First-principles data

tetragonal BiScSe [P4/nmm] / SCAN / near-Fermi-level density of states (DOS, window half-width ≈ 0.4 eV): 0.478 states/eV per atom
tetragonal SnPb3S4 [P4/mmm] / HSE06 hybrid DFT / calculated band gap Eg: 0.36 eV
monoclinic Zn5Ti [P2/m] / r2SCAN meta-GGA / near-Fermi-level density of states (DOS, window half-width ≈ 0.4 eV): 0.434 states/eV per atom
monoclinic AuLaS2 [P21/m], +2.4% strain applied along the [100] axis / DFT (PBEsol) / V/N: 30.6 A^3/atom